First-principles data

At the r²SCAN+rVV10 level, the reaction HfCl4 → HfCl3* + Cl* at a full inhibitor layer of methanethiol (bound by MeSH → CH3S* + ½ H2; 6.3 per nm²) on clean ruthenium (0001) surface (1.57 nm² periodic slab model) (remark: not checked against measurements) shows a reaction energy before product desorption, relative to the separated reactants of -0.87 eV.
At the rev-vdW-DF2 level, the reaction Si(CH3)(N(CH3)2)* → SiN(CH3)2* + CH3* on Mo(110) (remark: not checked against measurements) shows an energy of reaction with all species adsorbed separately of -0.23 eV.